DFT results

C$_{10}$H$_5$F$_5$Fe (space group P2$_1$/m, no. 11) by HSE06+D3 -> longest distance from H to its first shell of neighbours 1.078 Å
C$_6$H$_4$ClNO (space group P2$_1$, no. 4), under 0.5 GPa by r2SCAN+D3(BJ) -> longest distance from H to its first shell of neighbours 1.082 Å
C$_8$H$_{10}$N$_{14}$O$_4$ (space group P$\bar{1}$, no. 2), -2% (001) biaxial strain by HSE06+D3 -> longest distance from H to its first shell of neighbours 1.085 Å
C$_8$H$_4$As$_2$ (space group P2$_1$/c, no. 14), under 2 GPa by HSE06+D3 -> longest distance from H to its first shell of neighbours 1.082 Å, change in volume -17.12 %
C$_{13}$H$_{12}$N$_2$O$_2$ (space group P$\bar{1}$, no. 2), under 2 GPa by rVV10 -> longest distance from H to its first shell of neighbours 1.097 Å, change in volume -10.56 %
CH4N2Se (space group P21212), at 2 GPa by HSE06+D3 -> longest distance from H to its first shell of neighbours 1.018 Å, change in volume -13.18 %
C18H16N4O2 (space group P-1), at 4 GPa by r2SCAN+D3(BJ) -> longest distance from H to its first shell of neighbours 1.090 Å, change in volume -15.46 %
C$_{18}$H$_{12}$N$_4$ (space group P$\bar{1}$, no. 2), -1.5% (001) biaxial strain by HSE06+D3 -> longest distance from H to its first shell of neighbours 1.093 Å
C$_8$H$_{18}$N$_2$O$_4$ (space group C2/m, no. 12), under 4 GPa by r2SCAN+D3(BJ) -> longest distance from H to its first shell of neighbours 1.090 Å, change in volume -14.68 %
C22H17N (space group C2), at 1 GPa by HSE06+D3 -> longest distance from H to its first shell of neighbours 1.082 Å, change in volume -6.585 %
C$_3$H$_3$IO$_2$ (space group Cmce, no. 64), under 1 GPa by r2SCAN+D3(BJ) -> longest distance from H to its first shell of neighbours 1.083 Å, change in volume -7.233 %
GeH$_3$Cl (space group Cmc2$_1$, no. 36), -2% (001) biaxial strain by HSE06+D3 -> longest distance from H to its first shell of neighbours 1.515 Å, strain normal to the (001) plane 1.400 %
C$_4$H$_4$GaI$_3$N$_2$ (space group P$\bar{1}$, no. 2), +0.8% (001) biaxial strain by r2SCAN+D3(BJ) -> longest distance from H to its first shell of neighbours 1.083 Å, strain normal to the (001) plane -0.439 %
triclinic C12H8Br2AuN4 (space group P-1), at 10 GPa by r2SCAN+D3(BJ) -> longest distance from H to its first shell of neighbours 1.080 Å, change in volume -25.58 %
C$_{28}$H$_{18}$N$_2$O$_2$ (space group P2$_1$/c, no. 14), under 1.5 GPa by r2SCAN+D3(BJ) -> longest distance from H to its first shell of neighbours 1.082 Å, change in volume -7.929 %
C$_{11}$H$_{17}$NO$_3$ (space group P1, no. 1) by rVV10 -> longest distance from H to its first shell of neighbours 1.105 Å